First-principles data

Q: What does LAK on r2SCAN geometries give for an In atom (bonded to 5 O; to 6 O without the defect; 2.58 Å from the defect) at an O vacancy (charge +2; the missing O was bonded to 1 In and 3 Zn; nearest metals Zn at 1.9 Å, Zn at 2.1 Å, In at 2.6 Å, Zn at 2.9 Å and Ga at 3.3 Å) in a-InGaZnO4 obtained at a quenching rate of 270 K ps⁻¹ (remark: such values missed their lab check, which had only other elements; a learned potential made the glass; includes a lasting rearrangement of the glass)?
A: The quadrupole coupling constant C_Q of ¹¹⁵In is 183 MHz.